crystal, symmetry, case, functional, result
Ge₃S₂Te₄, P3m1, at 4 GPa, vdW-DF3-opt2, calculated bandgap 0.0 eV
Sn5SSe5Te4, P3m1, -, r2SCAN+D3(BJ), a 3.918 Å; c-axis lattice parameter 32.02 Å; density ρ 5.971 g/cc; average nearest-neighbor distance 2.785 Å; d_min(Te–first shell) 2.897 Å; maximum first-shell Te–neighbour separation r_max 2.907 Å
AuAgNa₂Te₂, Amm2, -, GGA-PBEsol, N(E) within ~0.4 eV of EF 0.044 states/eV per atom; energy relative to the ordered P6̄m2 structure 3.398 meV/atom
PbGe₄S₂Te₃, Cm, -, GGA-PBEsol, V/N 25 Å3/atom